When Zr2Nb4C3P3 (C2/c, monoclinic) is calculated with r2SCAN, the ρλ along the worst axis is 26.1 ×10⁻¹⁶ Ω m².

When BaAg2GaAl (Imm2, orthorhombic) is calculated with r2SCAN, the ρλ along the worst axis is 22.7 ×10⁻¹⁶ Ω m².

We ran r²SCAN+rVV10 on Cu2InTe2S (Cc, monoclinic) and found that its ρλ along the worst axis is 33.8 ×10⁻¹⁶ Ω m².

We ran r2SCAN on Ca4AgIn3 (P4/mmm, tetragonal) and found that its ρλ along the worst axis is 16.2 ×10⁻¹⁶ Ω m².

We ran r2SCAN on TiNi9Al2 (P4/mmm, tetragonal) and found that its ρλ along the worst axis is 23.4 ×10⁻¹⁶ Ω m² and its transport spin polarization Pt is -1 %.

We ran r2SCAN on Mn2Ni (I4_1/amd, tetragonal) and found that its ρλ along the worst axis is 47.5 ×10⁻¹⁶ Ω m².

We ran r2SCAN on MnFe2NiN (P4/mmm) and found that its ρλ along the worst axis is 16.6 ×10⁻¹⁶ Ω m² and its transport spin polarization Pt is 31 %.

When La3Rh2Ga9 (Immm, orthorhombic) is calculated with r2SCAN, the ρλ along the worst axis is 32.7 ×10⁻¹⁶ Ω m².

When La2MnC4 (Ibam, orthorhombic) is calculated with r2SCAN, the ρλ along the worst axis is 47.8 ×10⁻¹⁶ Ω m².

When NiAs-type AlAs (P6_3/mmc, hexagonal) is calculated with r2SCAN, the ρλ along the worst axis is 37.3 ×10⁻¹⁶ Ω m².

When La2RuZn2 (C2/m) is calculated with r2SCAN, the ρλ along the worst axis is 30.6 ×10⁻¹⁶ Ω m².

When Ni15AlSn4 (P4/mmm) is calculated with r2SCAN, the ρλ along the worst axis is 54.8 ×10⁻¹⁶ Ω m² and the transport spin polarization Pt is 26 %.